First-principles data

| crystal | space group | method | result |
|---|---|---|---|
| BaW2O4(PO4)2 | P21/c | r²SCAN | occupation n_5p per Ba atom 5.9; occupied Ba 5p band center relative to the valence band maximum -9.72 eV; occupation n_5d per W atom 3.1; occupied W 5d band center relative to the valence band maximum -3.67 eV; occupation n_3p per P atom 1.0; occupied P 3p band center relative to the valence band maximum -5.14 eV |
| Na2Ba2B10O19H2 | C2, no. 5 | r²SCAN | occupation n_2p per O atom 5.0; occupied O 2p band center relative to the valence band maximum -3.32 eV |
| IrZnSn | P4/nmm | r²SCAN | occupation n_5d per Ir atom 8.3; iridium 5d band centre (filled states only, Fermi level at zero) -2.99 eV; occupation n_3d per Zn atom 10; zinc 3d band centre (filled states only, Fermi level at zero) -7.42 eV; occupation n_5s per Sn atom 1.6; tin 5s band centre (filled states only, Fermi level at zero) -7.58 eV |
| BiPd6Fe | Fm-3m, no. 225 | r²SCAN | occupation n_3d per Fe atom 6.3; iron 3d band centre (filled states only, Fermi level at zero) -4.04 eV; occupation n_4d per Pd atom 9.4; palladium 4d band centre (filled states only, Fermi level at zero) -2.85 eV; occupation n_6s per Bi atom 1.7; bismuth 6s band centre (filled states only, Fermi level at zero) -11.76 eV |